## 4H-SiC, Sc substitutional on C (Sc_C), 4H, h-site C, charge +3, 2 unpaired electrons, Sc off-site, interstitial-plus-vacancy-like
PBEsol results
remark: from a small supercell, whose images affect the defect strongly
d(Sc–C) for the 2 closest C neighboring Sc or its starting site: 2.17 Å
spring constant for stretching between scandium and each of the 2 closest carbon atoms adjacent to it or to its initial position: 7.7 eV/Å²
d(Sc–Si) for the nearest Si atom among the neighbours of Sc and of its original site: 2.32 Å
Sc–Si bond-stretching force constant (closest Si atom among the neighbours of Sc and of its original site): 12.9 eV/Å²
d(Sc–C) for the 3rd–4th closest C atoms among the neighbours of Sc and of its original site: 2.42 Å
radial force constant for the 3rd to 4th shortest Sc–C contacts (counting C atoms neighbouring Sc or its unrelaxed site): 2.3 eV/Å²